Computed values

* gaseous NbI3, name: niobium triiodide: ωB97M-V//ωB97X-D3(BJ) (remark: the singlet is spin-contaminated, so the true gap is probably about twice this) electronic energy of the singlet relative to the triplet 0.24 eV
* gaseous NbOBr2⁻, triplet, anion of: dibromooxoniobium: r²SCAN-D4//ωB97X-D3(BJ) (remark: the singlet is spin-contaminated, so the true gap may differ much) electronic energy of the singlet relative to the triplet 0.12 eV
* gaseous Ti(NEtMe)3⁻, triplet, anion of: tris(ethylmethylamido)titanium: PBE0-D3(BJ)//ωB97X-D3(BJ) (remark: the singlet is spin-contaminated, so the true gap is probably about twice this) electronic energy of the singlet relative to the triplet 0.20 eV
* gaseous Pb(OH)⁻, triplet, anion of: hydroxolead: ωB97M-V//ωB97X-D3(BJ) (remark: the singlet is spin-contaminated, so the true gap is probably about twice this) electronic energy of the singlet relative to the triplet 0.16 eV
* gaseous RhCl4⁻, triplet, anion of: rhodium tetrachloride: ωB97M-V//ωB97X-D3(BJ) electronic energy of the singlet relative to the triplet 0.19 eV
* gaseous MoOClBr, name: bromochlorooxomolybdenum: r²SCAN-D4//ωB97X-D3(BJ) (remark: the singlet is spin-contaminated, so the true gap is probably about twice this) electronic energy of the singlet relative to the triplet 0.18 eV
* gaseous NbO⁻, triplet, anion of: niobium monoxide: PBE0-D3(BJ)//ωB97X-D3(BJ) (remark: the singlet is spin-contaminated, so the true gap is probably about twice this) electronic energy of the singlet relative to the triplet 0.30 eV
* gaseous Ni(acac)⁻, triplet, anion of: (acetylacetonato)nickel: PBE0-D3(BJ)//ωB97X-D3(BJ) (remark: the singlet is spin-contaminated, so the true gap is probably about twice this) electronic energy of the singlet relative to the triplet 0.18 eV
* gaseous TiF2, name: titanium difluoride: ωB97M-V//ωB97X-D3(BJ) (remark: the singlet is spin-contaminated, so the true gap is probably about twice this) electronic energy of the singlet relative to the triplet 0.33 eV
* gaseous Ta(NtBu)H2⁻, triplet, anion of: (tert-butylimido)dihydridotantalum: r²SCAN-D4//ωB97X-D3(BJ) (remark: the singlet is spin-contaminated, so the true gap may differ much; a ground state's spin is unsure) electronic energy of the singlet relative to the triplet -0.01 eV
* gaseous VO(NH2)2⁻, triplet, anion of: diamidooxovanadium: PBE0-D3(BJ)//ωB97X-D3(BJ) (remark: the singlet is spin-contaminated, so the true gap may differ much) electronic energy of the singlet relative to the triplet 0.30 eV
* gaseous C2F⁺, triplet, cation of: fluoroethynyl radical: r²SCAN-D4//ωB97X-D3(BJ) (remark: the singlet is spin-contaminated, so the true gap is probably about twice this) electronic energy of the singlet relative to the triplet 0.26 eV
* gaseous WCl5(PMe3)⁻, triplet, anion of: pentachloro(trimethylphosphine)tungsten: B2GP-PLYP-D3(BJ)//ωB97X-D3(BJ) (remark: the singlet is spin-contaminated, so the true gap is probably about twice this) electronic energy of the singlet relative to the triplet 0.30 eV
* gaseous ReOF2⁻, triplet, anion of: difluorooxorhenium: ωB97M-V//ωB97X-D3(BJ) (remark: a ground state's spin is unsure) electronic energy of the singlet relative to the triplet 0.02 eV
* gaseous MeCp⁺, triplet, cation of: methylcyclopentadienyl radical: PBE0-D3(BJ)//ωB97X-D3(BJ) (remark: the singlet is spin-contaminated, so the true gap may differ much; a ground state's spin is unsure) electronic energy of the singlet relative to the triplet 0.07 eV
* gaseous Mo(NtBu)H⁺, triplet, cation of: (tert-butylimido)hydridomolybdenum: r²SCAN-D4//ωB97X-D3(BJ) (remark: the singlet is spin-contaminated, so the true gap is probably about twice this) electronic energy of the singlet relative to the triplet 0.28 eV
* gaseous Te(CF3)⁺, triplet, cation of: (trifluoromethyl)tellurium: PBE0-D3(BJ)//ωB97X-D3(BJ) (remark: the singlet is spin-contaminated, so the true gap is probably about twice this) electronic energy of the singlet relative to the triplet 0.38 eV
* gaseous TaBr, name: tantalum monobromide: PBE0-D3(BJ)//ωB97X-D3(BJ) (remark: the singlet is spin-contaminated, so the true gap is probably about twice this; a ground state's spin is unsure) electronic energy of the singlet relative to the triplet 0.20 eV
* gaseous PS⁻, triplet, anion of: phosphorus monosulfide: ωB97M-V//ωB97X-D3(BJ) (remark: the singlet is spin-contaminated, so the true gap is probably about twice this) electronic energy of the singlet relative to the triplet 0.25 eV
* gaseous Nb(NEt2)3, name: tris(diethylamido)niobium: B2GP-PLYP-D3(BJ)//ωB97X-D3(BJ) (remark: the singlet is spin-contaminated, so the true gap may differ much) electronic energy of the singlet relative to the triplet 0.24 eV
* gaseous PbH⁻, triplet, anion of: lead monohydride: PBE0-D3(BJ)//ωB97X-D3(BJ) (remark: the singlet is spin-contaminated, so the true gap is probably about twice this) electronic energy of the singlet relative to the triplet 0.23 eV
* gaseous Nb(O)H, name: hydridooxoniobium: B2GP-PLYP-D3(BJ)//ωB97X-D3(BJ) (remark: the singlet is spin-contaminated, so the true gap is probably about twice this) electronic energy of the singlet relative to the triplet 0.27 eV
* gaseous NbOF, name: fluorooxoniobium: B2GP-PLYP-D3(BJ)//ωB97X-D3(BJ) (remark: the singlet is spin-contaminated, so the true gap is probably about twice this) electronic energy of the singlet relative to the triplet 0.26 eV
* gaseous Fe(CO)3(SMe2), name: tricarbonyl(dimethyl sulfide)iron: PBE0-D3(BJ)//ωB97X-D3(BJ) (remark: a ground state's spin is unsure) electronic energy of the singlet relative to the triplet 0.36 eV
* gaseous Sb(NH2), name: amidoantimony: B2GP-PLYP-D3(BJ)//ωB97X-D3(BJ) (remark: the singlet is spin-contaminated, so the true gap may differ much; a ground state's spin is unsure) electronic energy of the singlet relative to the triplet 0.19 eV
* gaseous TaH2⁺, triplet, cation of: tantalum dihydride: ωB97M-V//ωB97X-D3(BJ) (remark: the singlet is spin-contaminated, so the true gap is probably about twice this) electronic energy of the singlet relative to the triplet 0.19 eV
* gaseous NI2⁻, triplet, in loosely held pieces, anion of: nitrogen diiodide: ωB97M-V//ωB97X-D3(BJ) electronic energy of the singlet relative to the triplet 0.21 eV
* gaseous TaI2⁻, triplet, anion of: tantalum diiodide: PBE0-D3(BJ)//ωB97X-D3(BJ) (remark: the singlet is spin-contaminated, so the true gap is probably about twice this; a ground state's spin is unsure) electronic energy of the singlet relative to the triplet 0.24 eV
* gaseous W(NH2)3⁺, triplet, cation of: triamidotungsten: B2GP-PLYP-D3(BJ)//ωB97X-D3(BJ) (remark: a ground state's spin is unsure) electronic energy of the singlet relative to the triplet 0.10 eV
* gaseous MoF2Cl⁺, triplet, cation of: chlorodifluoromolybdenum: r²SCAN-D4//ωB97X-D3(BJ) (remark: the singlet is spin-contaminated, so the true gap is probably about twice this) electronic energy of the singlet relative to the triplet 0.23 eV
* gaseous Ir(chd)⁻, triplet, anion of: (1,3-cyclohexadiene)iridium: ωB97M-V//ωB97X-D3(BJ) electronic energy of the singlet relative to the triplet 0.22 eV
* gaseous ReO(NMe2), name: (dimethylamido)oxorhenium: ωB97M-V//ωB97X-D3(BJ) (remark: the singlet is spin-contaminated, so the true gap is probably about twice this) electronic energy of the singlet relative to the triplet 0.31 eV